{"formula": "ZnInGaO4", "sg": "R3m, #160", "case": "P(In) defect, ordered cell, q = +2, no phonon-electron scattering, n_def = 1e20 cm⁻³, isotropic average", "xc": "HSE06 (partly with r²SCAN force constants) + T-matrix and Boltzmann transport", "remark": "the same calculation in r2SCAN missed its lab check on dopants that give free carriers; the real, disordered material conducts heat much less well", "LTC at 300 K with the defect modelled solely by its mass difference ΔM [W/m-K]": 23.8}
{"formula": "zinc-blende BAs", "case": "Ga(B) defect, neutral, defect concentration 1 × 10²⁰ cm⁻³", "xc": "HSE06 (partly with r²SCAN force constants) + T-matrix and Boltzmann transport", "remark": "the same calculation in r2SCAN missed its lab check", "LTC at 300 K with the defect modelled solely by its mass difference ΔM [W/m-K]": 262, "lattice thermal conductivity at 300 K with defect scattering from force-constant changes only [W/m-K]": 260}
{"formula": "Si", "case": "Nb(Si) defect, off-centre Nb configuration, q = +1, n_def = 1 × 10^20 cm^-3, phonon–electron scattering omitted", "xc": "PBEsol (partly with r²SCAN force constants) + T-matrix and Boltzmann transport", "remark": "the same calculation in r2SCAN missed its lab check on dopants that give free carriers; from a small supercell, whose images affect the defect strongly", "LTC at 300 K with the defect modelled solely by its mass difference ΔM [W/m-K]": 75.1, "lattice thermal conductivity at 300 K with defect scattering from force-constant changes only [W/m-K]": 70.2}
{"formula": "3C-SiC", "sg": "F-43m, #216", "case": "Ta(i) defect, q = +3, defect density 1×10²⁰ cm⁻³, without phonon-carrier scattering", "xc": "r²SCAN + T-matrix and Boltzmann transport", "remark": "this method missed its lab check on dopants that give free carriers; the defect's scattering is probably a little low; may not be converged in the phonon mesh", "lattice thermal conductivity at 300 K with defect scattering from force-constant changes only (defect mass neglected) [W/m-K]": 189}
{"formula": "alpha-Al2O3", "case": "Be(Al) defect, off-centre Be configuration, q = -1, n_def = 1 × 10^20 cm^-3, phonon–electron scattering omitted", "xc": "r²SCAN + T-matrix and Boltzmann transport", "remark": "this method missed its lab check on dopants that give free carriers; the defect's scattering is probably a little low", "κ_lat perpendicular to c at 300 K [W/m-K]": 34.6, "κ_ph(300 K) along c [W/m-K]": 34.5}
{"formula": "beta-Si3N4", "sg": "P63/m, #176", "case": "Sn(Si) defect, neutral, defect concentration 1 × 10²⁰ cm⁻³", "xc": "HSE06 (partly with r²SCAN force constants) + T-matrix and Boltzmann transport", "remark": "the same calculation in r2SCAN missed its lab check; may not be converged in the phonon mesh; this method makes the pure crystal's conductivity far too high", "κ_lat perpendicular to c at 300 K [W/m-K]": 54.6, "κ_ph(300 K) along c [W/m-K]": 98.6}
{"formula": "cassiterite (SnO2)", "case": "Ge(Sn) defect, neutral, defect concentration 1 × 10²⁰ cm⁻³", "xc": "PBEsol (partly with r²SCAN force constants) + T-matrix and Boltzmann transport", "remark": "the same calculation in r2SCAN missed its lab check", "κ_lat perpendicular to c at 300 K [W/m-K]": 30.3, "κ_ph(300 K) along c [W/m-K]": 44.0}
{"formula": "beta-Ga2O3", "case": "Er(Ga) defect, oct. Ga site, uncharged, direction-averaged", "xc": "r²SCAN + T-matrix and Boltzmann transport", "remark": "this method missed its lab check", "lattice heat conductivity for 1 × 10¹⁷ defects per cubic centimetre at 300 K [W/m-K]": 18.7, "κ_L at 300 K with 1 × 10¹⁸ defects/cm³ [W/m-K]": 18.6, "κ_L at 300 K with 1 × 10¹⁹ defects/cm³ [W/m-K]": 17.7, "lattice heat conductivity for 1 × 10²⁰ defects per cubic centimetre at 300 K [W/m-K]": 14.0, "phononic thermal conductivity at 300 K with 1 × 10²¹ defects per cubic centimetre [W/m-K]": 7.66}
{"formula": "GaAs", "case": "Si(Ga) defect, q = +1, defect density 1×10²⁰ cm⁻³, without phonon-carrier scattering", "xc": "HSE06 (partly with r²SCAN force constants) + T-matrix and Boltzmann transport", "remark": "the same calculation in r2SCAN missed its lab check on dopants that give free carriers", "LTC at 300 K with the defect modelled solely by its mass difference ΔM [W/m-K]": 40.6}
{"formula": "Ge", "case": "Cr(Ge) defect, charge state -1, 3 unpaired electrons, free-carrier scattering neglected, defect concentration 1 × 10²⁰ cm⁻³", "xc": "HSE06 (partly with r²SCAN force constants) + T-matrix and Boltzmann transport", "remark": "the same calculation in r2SCAN missed its lab check on dopants that give free carriers; leaves out scattering by the defect's spin or reorientation; from a small supercell, whose images affect the defect strongly", "κ_L (300 K, boundary MFP 20 nm) [W/m-K]": 6.63, "κ_L (300 K, boundary MFP 100 nm) [W/m-K]": 11.8, "κ_L (300 K, boundary MFP 1000 nm) [W/m-K]": 16.0}
{"formula": "InP", "case": "Zr(In) defect, q = +1, defect density 1×10²⁰ cm⁻³, without phonon-carrier scattering", "xc": "PBEsol (partly with r²SCAN force constants) + T-matrix and Boltzmann transport", "remark": "the same calculation in r2SCAN missed its lab check on dopants that give free carriers; the defect's scattering is probably a little low", "κ_L (300 K, boundary MFP 20 nm) [W/m-K]": 3.67, "κ_L (300 K, boundary MFP 100 nm) [W/m-K]": 7.77, "κ_L (300 K, boundary MFP 1000 nm) [W/m-K]": 14.4}
{"formula": "zinc-blende InAs", "sg": "F-43m", "case": "Mg on In's site, charge -1, no free-carrier scattering", "xc": "r²SCAN + T-matrix and Boltzmann transport", "remark": "this method missed its lab check on dopants that give free carriers; the defect's scattering is probably a little low; the change in the bonds probably reaches beyond the atoms calculated; the host's gap nearly or wholly closes in this functional", "lattice heat conductivity for 1 × 10¹⁷ defects per cubic centimetre at 300 K [W/m-K]": 24.2, "κ_L at 300 K with 1 × 10¹⁸ defects/cm³ [W/m-K]": 24.1, "κ_L at 300 K with 1 × 10¹⁹ defects/cm³ [W/m-K]": 23.0, "lattice heat conductivity for 1 × 10²⁰ defects per cubic centimetre at 300 K [W/m-K]": 17.6, "phononic thermal conductivity at 300 K with 1 × 10²¹ defects per cubic centimetre [W/m-K]": 8.35}